| crystal | space group | system | method | result |
|---|---|---|---|---|
| orthorhombic La$_{2}$Pt$_{3}$Cu | Fmmm | - | r2SCAN | calculated band gap with spin-orbit coupling 0.00 eV |
| monoclinic Na$_{3}$Tl$_{2}$InO$_{6}$ | C2/m | - | r2SCAN | volume 13.1 Å³ per atom |
| orthorhombic SrCa$_{2}$Ga$_{3}$ | Cmmm | - | r2SCAN | bulk modulus 38 GPa |
| triclinic C$_{8}$H$_{15}$AlN$_{4}$O$_{8}$P$_{2}$ | P$\bar{1}$ | - | r2SCAN+rVV10 | mean Bader basin volume (Al) 3.5 Å³; mean Bader basin volume (C) 9.6 Å³; mean Bader basin volume (P) 2.8 Å³; mean Bader basin volume (O) 17.7 Å³; mean Bader basin volume (N) 13.8 Å³; mean Bader basin volume (H) 4.6 Å³ |
| triclinic C$_{14}$H$_{24}$AuKN$_{2}$O$_{6}$S$_{2}$ | P$\bar{1}$ | - | r2SCAN+rVV10 | energy above hull 238 meV/atom; cohesive energy 4.34 eV/atom; density 2.01 g/cm³; formation energy with spin-orbit coupling -0.304 eV/atom |
| orthorhombic Ba$_{2}$Ir$_{4}$In$_{13}$ | Cmc2$_{1}$ | - | r2SCAN | resistivity times mean free path along worst axis 101 ×10⁻¹⁶ Ω m² |
| ZrNiRhIr | Pmmm | - | r2SCAN | interband ε2 (3 eV) 25; interband ε2 (5 eV) 10 |
| rhombohedral La$_{2}$Ir$_{5}$B$_{2}$ | R$\bar{3}$m | - | r2SCAN | resistivity times mean free path along worst axis 32.6 ×10⁻¹⁶ Ω m² |
| tetragonal WCo$_{2}$Ni | P4/mmm | - | r2SCAN | mean interband ε2 from 800 to 2500 nm 48 |
| monoclinic KAg$_{2}$CuSe$_{2}$ | C2/m | - | r2SCAN shifted to the HSE06 gap | refractive index at long wavelengths 2.88; electronic permittivity 8.29; refractive index at 589 nm 2.84; birefringence at long wavelengths 0.462; birefringence at 589 nm 0.292; onset of direct absorption at 1 per μm 0.75 eV |
| monoclinic Na$_{2}$Cu(SO$_{4}$)$_{2}$·6H$_{2}$O | P2$_{1}$/c | - | r2SCAN | formation energy -1.30 eV per atom |
| orthorhombic Sc$_{3}$InAl | Cmcm | - | r2SCAN | electrons outside the atoms per formula unit 0.45 |
| hexagonal LaPd$_{4}$Al$_{6}$ | P$\bar{6}$m2 | - | r2SCAN | formation energy -0.82 eV per atom |
| orthorhombic Y$_{3}$ScGe$_{2}$C | Immm | - | r2SCAN | elastic constant (C44) 51.7 GPa; elastic constant (C55) 46.8 GPa; elastic constant (C66) 61.8 GPa |
| Ca2PtGe3 | P6/mmm | - | r2SCAN | permittivity at 633 nm (ε1) 11; permittivity at 633 nm (ε2) 14 |
| orthorhombic La$_{2}$NiGaSi$_{2}$ | Imm2 | - | r2SCAN | bulk modulus 89 GPa |
| tetragonal MgRhAu$_{2}$ | P4/mmm | - | r2SCAN | resistivity times mean free path along worst axis 10.9 ×10⁻¹⁶ Ω m² |
| rhombohedral NiIr$_{3}$Sb$_{12}$ | R$\bar{3}$ | - | r2SCAN+rVV10 | states at the Fermi level 0.28 per eV per atom |
| monoclinic SiH$_{2}$Br$_{6}$ | C2/c | - | r2SCAN+rVV10 | electron density of states mass 0.91 m_e; effective density of conduction states at 300 K 2.2e+19 per cm³; distance to the next conduction band 0.32 eV; hole mass 5.4 m_e; hole density of states mass 8.6 m_e; effective density of valence states at 300 K 6.3e+20 per cm³ |
| LaPdPt4 | F-43m | - | r2SCAN | mean Bader charge (La) 1.70 e; mean Bader charge (Pd) -0.06 e; mean Bader charge (Pt) -0.41 e |
| monoclinic LuBiO$_{4}$ | P2$_{1}$/c | - | r2SCAN shifted to the HSE06 gap | refractive index at 589 nm (at 36° from c) 2.42; refractive index at 589 nm (along b) 2.47; refractive index at 589 nm (at 43° from a) 2.53 |
| orthorhombic YAgOS | Pcca | - | r2SCAN | elastic constant (C11) 155 GPa; elastic constant (C12) 50.5 GPa; elastic constant (C13) 53.0 GPa; elastic constant (C22) 125 GPa; elastic constant (C23) 38.1 GPa; elastic constant (C33) 183 GPa |
| monoclinic Bi$_{2}$PdAuO$_{6}$ | P2$_{1}$/c | - | r2SCAN | electron mass (at 6° from a) 0.79 m_e; electron mass (along b) 0.80 m_e; electron mass (at 6° from the normal to the ab plane) 4.3 m_e |
| tetragonal ScFeC$_{2}$ | P4/nmm | - | r2SCAN | elastic constant (C11) 287 GPa; elastic constant (C12) 161 GPa; elastic constant (C13) 68.6 GPa; elastic constant (C33) 410 GPa; elastic constant (C44) 66.6 GPa; elastic constant (C66) 179 GPa |
| monoclinic InGa$_{2}$AlO$_{6}$ | C2/c | - | r2SCAN | mean Bader charge (In) 1.97 e; mean Bader charge (Ga) 1.94 e; mean Bader charge (Al) 2.60 e; mean Bader charge (O) -1.41 e |
| cubic LaYIr$_{4}$ | F$\bar{4}$3m | - | r2SCAN | formation energy -0.80 eV per atom |
| MgIr2Ga | P4/mmm | 193Ir Mössbauer spectrum | r2SCAN | isomer shift against Ir metal (Ir) -0.79 mm/s |
| Ag5Hg4P8Cl5 | C2/m | - | r2SCAN | band centre from the valence band top (filled shells, Cl 3p) -2.56 eV |
| cubic K$_{6}$O(PO$_{4}$)Cl | F$\bar{4}$3m | - | r2SCAN+SOC | valence spin splitting 0.00 meV; conduction spin splitting 0.00 meV |
| monoclinic Ag$_{2}$BiCl$_{5}$ | C2/c | - | r2SCAN+rVV10 | electrons per atom (filled shells, Ag 4d) 9.9; band centre from the valence band top (filled shells, Ag 4d) -1.83 eV; electrons per atom (filled shells, Bi 6s) 2.0; band centre from the valence band top (filled shells, Bi 6s) -9.88 eV; electrons per atom (filled shells, Bi 6p) 1.8; electrons per atom (filled shells, Cl 3p) 5.5 |
| monoclinic Ca$_{2}$ZnAsN | P2$_{1}$/m | - | r2SCAN | electron mass (along b) 0.71 m_e; electron mass (at 20° from the normal to the bc plane) 0.92 m_e; electron mass (at 20° from c) 1.3 m_e |
| monoclinic TlIn(CO$_{3}$)$_{2}$ | C2/c | - | r2SCAN | electron effective mass 1.80 electron masses |